Simulation summary

ordered Mg0.4Cd0.6S0.6Te0.4 in R3m | PET-OMat-S (machine-learned potential) | formation energy -0.8 eV atom⁻¹
TiTaWMo in Cmm2 | r2SCAN+SOC | formation energy 0.0 eV atom⁻¹
SnPbGeTe3 in Cc | LDA (remark: doubtful: it includes the strain energy of another functional's geometry) | formation energy -0.2 eV atom⁻¹
SrCo3AlGa in P63/mmc | HSE06 (remark: doubtful) | formation energy -0.2 eV atom⁻¹
ordered MgPbS0.5Se1.5 in P3m1 | SCAN | formation energy -0.9 eV atom⁻¹
NaSbO2 (sodium metaantimonite) in C2/c | vdW-DF2 | formation energy -1.7 eV atom⁻¹
IrSiSe in P21/c | GAM | formation energy -0.3 eV atom⁻¹
Li2AgBiCl6 in R3 | r2SCAN+D3(BJ) (remark: doubtful: it includes the strain energy of another functional's geometry) | formation energy -1.4 eV atom⁻¹